DFT (r2SCAN) gives CsCl₂ (space group I4/mmm) (uniaxial strain ε = -1.5% along [100]) an ε(0) of 9.3.
DFT-PBEsol gives LaYSe₄ (space group C2/m) an ε(0) of 14.2.
DFT (r2SCAN) predicts that Sc3Se2SF3 (space group R32) has an ε(0) of 48.5.
DFT (r2SCAN) predicts that BaSrCdAs2 (space group Cmc21) (remark: doubtful) has an ε(0) of 16.7.
DFT-PBEsol gives Li₅H₄F (space group R3̄m) an ε(0) of 12.4.
DFT (r2SCAN) gives B1 MgSe an ε(0) of 17.1.
DFT (r2SCAN) gives CdMgS2 (space group Pmn21) an ε(0) of 7.5.
SOGGA gives Li5PS (space group P4/mmm) an ε(0) of 13.8.
DFT-PBEsol predicts that La2Ga2TeSe3 (space group Pm) (remark: doubtful) has an ε(0) of 27.1.
DFT (r2SCAN) gives Ba₄BiSb₃O₁₀ (space group P1) an ε(0) of 21.9.
DFT (r2SCAN) predicts that LiHg₂BSe₄ (space group I4̄) (+1.5% equibiaxial strain in (001)) (remark: doubtful) has an ε(0) of 18.2.
DFT (r2SCAN) gives Mg₂GaBiO₆ (space group R3) (-1.5% equibiaxial strain in (101̄0)) an ε(0) of 12.6.
DFT (r2SCAN) predicts that CsLiI2 (space group Immm) has an ε(0) of 6.4.
DFT-PBEsol predicts that PbSbO₂I (space group P2₁/m) has an ε(0) of 24.9.
r2SCAN+D3(BJ)-ATM gives Ge2N2O (space group Cmc21) an ε(0) of 7.1.
DFT-PBEsol gives LuZnPO (space group R-3m) (remark: doubtful) an ε(0) of 18.8.